Simulation summary

Nb at the Σ5 (001) twist boundary in face-centred cubic Rh, one impurity atom per 0.72 nm² by r²SCAN (remark: this method missed its lab check) -> lowest segregation energy, referenced to a substitutional site in bulk Rh (negative values favour segregation) -0.19 eV
H3PO4-mediated Si–O bond hydrolysis in SiF3–OSi(OSiH3)3 (SiO2 cluster model) in water, extra explicit waters: 3, etchant: 1 M, mechanism: associative, path: alternative to the lowest found by ωB97M-V/SMD//B3LYP-D4 (remark: this method missed its lab check; rough, as a constrained structure stands in for a saddle) -> largest free energy barrier at 25 °C measured from the reactants or any preceding minimum 44.1 kJ mol⁻¹
the aqueous cleavage of the Si-Sb bond of SiH2(OH)-SbH2 (a cluster model of antimony-doped silicon) by water (helped by NH3), 3 further explicit waters, etchant at 1 mol/L, associative path by ωB97M-V/SMD//B3LYP-D4 (remark: this method missed its lab check) -> free energy of the pre-reaction complex with respect to the isolated reactants at 25 °C 18.3 kJ mol⁻¹, ΔG at 25 °C from the separated reactants to the first transition state (Si–O bond formation with hydrogen transfer) 48.8 kJ mol⁻¹, Gibbs free energy at 25 °C of adduct intermediate Int1 referenced to the infinitely separated reactants 42.4 kJ mol⁻¹, Gibbs energy at 25 °C of the second transition state, where the silicon–antimony bond breaks, referenced to infinitely separated reactants 54.7 kJ mol⁻¹, free energy of intermediate 2, with the bond cleaved and a new group on the centre, relative to the isolated reactants at 25 °C -10.0 kJ mol⁻¹, ΔG(TS3, H transfer) vs. separated reactants at 25 °C 17.9 kJ mol⁻¹
F-covered amorphous SiO2 (4.1 F atoms/nm²), ligand transfer F* + Ga(CH3)3 → CH3* + GaF(CH3)2, which hands CH3 to a top Si atom (originally bonded to 3 O and 1 F), surface unit cell of 1.45 nm² by HSE06-D3(BJ)//r2SCAN+rVV10 (remark: r2SCAN+rVV10 missed its lab check on barriers; one patch of a glass that a learned potential made; the surface is metastable, as it has a lower form) -> activation barrier relative to the adsorbed state 1.44 eV, ETS relative to the separated reactants 0.79 eV, transition-state energy relative to the adsorbed products 1.31 eV, overall energy barrier, desorption included (largest energy rise from any state to any later state) 1.44 eV
iridium dioxide (P4_2/mnm), antimony interstitial migration by r²SCAN (remark: a structure wasn't relaxed in its final electronic state) -> QB(Sb, TS) from Bader charge analysis 1.78 e, magnetic moment of Sb at the transition state 0 μB, defect relaxation volume in the saddle-point configuration 16.4 Å3, shortest Sb-O interatomic distance at the saddle point 2.19 Å, shortest Sb-Ir interatomic distance at the saddle point 2.49 Å
zinc-blende SiGe (F-43m), B on Si's site next to interstitial O, an ordered alloy, charge -1, C1 but nearly Cs symmetry by PBEsol at r2SCAN's lattice (remark: the structure may be metastable in r2SCAN) -> length of the O–Si bond at the defect center in a supercell of 64 lattice sites with single-k-point sampling 1.619 Å, average B–Ge bond length (4 bonds of the defect B, 64-site supercell, single k-point) 2.127 Å
reaction RhCl3* → RhCl2* + Cl* on Si-terminated MnP-type RhSi(011) (axes b < a < c) precovered with 7.6 Cl per nm², 1.58 nm² surface supercell by harmonic transition-state theory on optB88-vdW//rev-vdW-DF2 (remark: the same calculation in rev-vdW-DF2 missed its lab check on clean surfaces' barriers; the layer rearranges into a higher form than its reference, and a lower one may exist; any barrier to entering the layer is left out; may be too fast, as any rise to the separated fragments isn't counted) -> log10(reaction probability per collision from the gas) at 300 °C, site blocking by the layer ignored 0.0
a-HfO2 with F coverage of 6.7 nm⁻², surface Hf atom (bonded to 5 O and F, and to F of the adsorbate; 3.2 Å below the adsorbate-free surface's top heavy atom) beside reacted ClF3 (split into ClF2 (on Hf) and F (on Hf)), surface coverage 0.84 nm⁻² by PBEsol ΔSCF on r2SCAN+rVV10 geometries (remark: its lab check passed, but had no case like this; one small patch, and a learned potential made the glass; the surface is metastable, as it has a lower form; other products may be lower; less sure for a transition metal in a compound) -> Hf 4f7/2 relative binding energy (substrate line set to zero) 0.59 eV
substitutional fluorine impurity (F_O) in an amorphous oxide of Ga and Zn in the atomic ratio 5:1, mean for 4 sites with 2 gallium and 1 zinc next to the oxygen being replaced by HSE06 (remark: a learned potential made the glass; not checked against measurements) -> (-/+) transition level below the conduction band -0.12 eV
Mg diffusion along the Σ5(210)[001] STGB in fcc Al by r²SCAN (remark: this method missed its lab check) -> [001] diffusion activation energy, migration plus any defect formation 1.16 eV, [1-20] diffusion activation energy, migration plus any defect formation 1.29 eV, activation energy difference relative to bulk diffusion, along the easiest direction -0.28 eV, minimum Qgb plus segregation energy, relative to lattice diffusion -0.70 eV
initially bare (110)-oriented GaAs after a surface uptake of 8.9 × 10¹⁴ HBr/cm², surface unit cell of 1.35 nm² by r2SCAN+rVV10 (remark: a rebuilt layer, which a real surface needn't reach) -> broken backbonds per supercell 11
molybdenum (Im-3m), ordered alloy with Sc substituting for 1 of 16 Mo atoms, neutral Mo15Sc supercell, space group Pm-3m, uniaxial tension along [100], transverse stresses relaxed by r²SCAN -> true axial stress σt under 13.9% tensile strain 28.9 GPa, true axial stress σt under 15% tensile strain 28.7 GPa, true axial stress σt under 16.2% tensile strain 28.2 GPa, true axial stress σt under 17.5% tensile strain 27.6 GPa
pristine Ru(0001) slab, band of the antisymmetric Mo-Cl stretch of Cl bonded to Mo and Ru (one mode per cell) at the reacting site after the step MoCl4* → MoCl3* + Cl* (earlier: MoCl5 dissociates at its bond to Cl), 1.0 nm² supercell by PBEsol (remark: not checked against measurements; the product may have lower forms) -> IIR per cell (E ⊥ surface) 0.8 km/mol
3C-SiC (F-43m), Mn on Si's site, net spin 4 μB at charge -1 and 5 μB at charge -2 by DD-r2SCAN (remark: such values missed their lab check) -> vertical optical transition energy for electron ionization at q = -2 0.65 eV, vertical emission energy for recombination of a valence band hole with the defect in charge state -2 1.95 eV
amorphous Si2N2O with 1.7 NH2, 3.4 OH and 3.4 NH per nm², etch step (*N)(*O)2SiF + HF(g) → (*O)2SiF2 + *NH (HF breaking the Si-N back bond), at the Si that starts bonded to F at 1.59, O at 1.62, O at 1.62 and N at 1.70 Å, whose 1.70 Å bond breaks, 1.18 nm² cell by rev-vdW-DF2//r2SCAN+rVV10 (remark: not checked against measurements; its edge-sharing tetrahedra may be unusually reactive; one patch of a glass that a learned potential made; one site of one small amorphous model; the surface is metastable, as it has a lower form) -> product energy minus the sum of the isolated reactant energies -0.51 eV
divanadium nitride (P-31m), solute Mo atoms, chemical potentials bounded by the elemental phases or spontaneous vacancy formation, competing compounds not considered by RPBE on r2SCAN geometries (remark: the same calculation in r2SCAN missed its lab check; this route is in doubt) -> activation energy for V-vacancy-mediated diffusion at equilibrium under V-rich conditions, referenced to the most stable site 4.84 eV, equilibrium Ea for V-vacancy-assisted diffusion from the ground-state site, N-rich 3.57 eV
free-standing (001) slab of polar orthorhombic (Pca21) ZrO2 with 6 cation layers, polarization along c, 1×2 surface cell, positive and negative polar surfaces bearing 2 OH⁻ and 2 H⁺ respectively, Lu-doped (2 on Zr sites, with 1 O vacancy, per 53 Å² cell), dopants in the surface cation layer on the negative side by LDA on r2SCAN+rVV10 geometries (remark: not checked against measurements; sensitive to the arrangement of H) -> change in vacuum-level discontinuity on dopant incorporation (surface with positive polarization charge minus surface with negative polarization charge) -0.78 eV
Pt on Zr's site in amorphous Zr41Si11N48, mean over sites by r²SCAN (remark: not checked against measurements; a learned potential made the glass; some hops don't start from their lowest state; sites were chosen for an easy hop of the host's atom) -> activation barrier for a jump into an adjacent vacant Zr site 0.63 eV
exchange reaction SiBr4(g) + BCl3(g) → SiBr3Cl(g) + BBrCl2(g) by PBE0-D3(BJ)//ωB97X-D3(BJ) (remark: not checked against measurements) -> enthalpy of reaction at 298 K 6.8 kJ mol⁻¹
amorphous In-Ga-Zn oxide (In:Ga:Zn = 5:1:6), O atom (neighbours In at 2.16 Å (which has 5 O), In at 2.16 Å (5 O), In at 2.26 Å (5 O), In at 2.27 Å (6 O); 2.71 Å from the defect) at an O vacancy (charge +2; the missing O was bonded to 3 In; nearest metals In at 2.1 Å, In at 2.3 Å, In at 2.4 Å, In at 3.0 Å and In at 3.2 Å) by r²SCAN (remark: such values missed their lab check; a learned potential made the glass) -> C_Q (e²qQ/h) of ¹⁷O 0.96 MHz, EFG asymmetry parameter η 0.12
Ge(100)-2×1 with the dangling bond of every dimer atom saturated by one H, etch step (*Ge)2(*GeH)Ge• + CH2F2(g) → (*Ge)2(*GeH)GeF + CH2F(g) (the dangling bond taking F from CH2F2), 1.28 nm² supercell by RPBE//r2SCAN+rVV10 (remark: not checked against measurements) -> energy of adsorption before reaction (negative = favourable) 0.15 eV, relative energy of the separated products (separated reactants = 0) 0.44 eV, E(adsorbed products) − E(separated reactants) 0.58 eV, energy required to desorb the volatile reaction product -0.14 eV
the reactant complex of the gas-phase insertion ReCl5 + SiH2 → Re(SiH2Cl)Cl4, triplet by ωB97X-D3(BJ) -> molar entropy at 298 K and 1 bar referenced to the isolated reactants -130.3 J/(mol K), r(Cl–Si) for the extra bond linking the two reactants 3.01 Å, Cl-Si Mayer bond order (extra bond between the reactants) 0.14, overall charge on the first reactant's atoms by Hirshfeld (stockholder) partitioning -0.14 e, net unpaired spin population on the atoms from the first reactant 1.15
copper (Fm-3m), ordered alloy with Cd substituting for 1 of 16 Cu atoms, neutral Cu15Cd cell of space group Im-3m, uniaxial tension along [110], other stress components relaxed by r²SCAN -> [001] lateral strain at a longitudinal tensile strain of 1% -0.9 %, [001] lateral strain at a longitudinal tensile strain of 2.5% -2.2 %, [001] lateral strain at a longitudinal tensile strain of 5% -4.6 %, [001] lateral strain at a longitudinal tensile strain of 6.2% -6.0 %, [001] lateral strain at a longitudinal tensile strain of 7.5% -7.4 %, [001] lateral strain at a longitudinal tensile strain of 10% -10.8 %
B-O bond-breaking reaction of water with the borosilicate glass model B(OH)F-OSi(OH)3 in aqueous solution (aided by NH3), 3 extra explicit H2O, [etchant] = 1 M, associative pathway by LC-ωPBE-D3(BJ)/SMD//B3LYP-D4 (remark: this method missed its lab check) -> largest free energy barrier at 25 °C measured from the reactants or any preceding minimum 59.2 kJ mol⁻¹, log10 k (Eyring, per bond, k in s⁻¹, 25 °C, 1 M etchant) 2.4
pristine cobalt (0001) substrate, Cl atom (bonded to W, and to 2 Co of the surface; one of 3 alike) of intact adsorbed WCl5, surface coverage 1.19 nm⁻² by PBEsol ΔSCF on r2SCAN+rVV10 geometries (remark: not checked against measurements) -> ΔBE(Cl 2p3/2) vs. Cl bonded to H in HCl(g) (adsorbate-free surface work function Φ added) -3.20 eV
additional F atom in a-Ti37Al27C36, in one cell, at the most stable site, with nearby atoms Al 1.90, Ti 2.14, Ti 2.38 Å away, without zero-point energy by RPBE on rescaled r2SCAN geometries (remark: not checked against measurements; a site's energy may be too low, if the glass itself settled; a cell of the glass isn't fully settled; a most stable site has a host atom moved to another place, and a lower one may have been missed; a learned potential made the glass) -> absorption energy per atom at the most stable site relative to F2 gas -3.62 eV
barium-doped HfO2 in the polar Pca2_1 phase, Ba on 6.25% of cation sites with compensating V_O on 3.12% of O sites, single-domain (001) epitaxial film at -2% in-plane biaxial strain, single Hf30Ba2O62 SQS, 1 ∥ long axis, 3 ∥ polarization defined relative to the fluorite phase by r²SCAN (remark: not checked against measurements) -> second-order elastic constant C44 95 GPa, second-order elastic constant C55 90 GPa, second-order elastic constant C66 125 GPa
amorphous In-Zn oxide (In:Zn = 2:1), H atom (neighbours In at 1.87 Å (which has 4 O), In at 2.03 Å (5 O); nearest O at 2.34 and 2.46 Å) at interstitial H (charge -1; as H on metal; nearest metals In at 1.9 Å, In at 2.0 Å, Zn at 2.5 Å, Zn at 2.8 Å and In at 3.0 Å) by LAK on r2SCAN geometries (remark: such values missed their lab check, which had only other elements; a learned potential made the glass; usually not the lowest form at this charge) -> ²H quadrupole coupling constant C_Q 0.036 MHz, EFG asymmetry parameter η 0.75
layered hexagonal (held flat) AlN with In on 4.17% of the cation sites and La on 4.17% of the cation sites, stress-free, one quasi-random Al44In2La2N48 cell by LDA (remark: not checked against measurements) -> lattice constant a 3.333 Å, lattice constant c 4.239 Å
hydroxylated α-Al2O3(0001) with 15.3 bridging OH per nm², reaction O-H* + SiF4 → O-SiF3* + HF (first ligand exchange), 1.37 nm² surface cell by r2SCAN+rVV10 (remark: not checked against measurements) -> ΔE from infinitely separated reactants to infinitely separated products -0.07 eV, reaction energy at the best site found, after byproduct desorption and relative to the separated reactants -0.25 eV, ΔE_rxn from separated reactants to products still adsorbed on the surface -0.85 eV, ΔE for desorption of the volatile product 0.77 eV
bilayer of GaSe-type GaInSe2 (Se-Ga-In-Se from the bottom) on ZrSe2 midway between AbC AbbA and AbC BccB stacking, sites labeled bottom to top, uppercase for anions and lowercase for cations, strained to the same lattice parameter by r2SCAN+rVV10 (remark: not checked against measurements) -> energy relative to AbC AbbA stacking 23.50 meV per unit cell, interlayer distance between facing atomic planes 3.301 Å, change in electrostatic potential from the bottom vacuum to the top vacuum -235.0 mV
Si(100)-2×1 with the dangling bond of every dimer atom saturated by one F, etch step (*Si)2SnF2 → the surface without it + SnF2(g) (SnF2 leaving; once the site has reacted with 1 F2; Sn in place of the reacting Si atom), 1.18 nm² supercell by HSE06-D3(BJ)//r2SCAN+rVV10 (remark: r2SCAN+rVV10 missed its lab check on desorption) -> rxn energy (to sep. products) 2.21 eV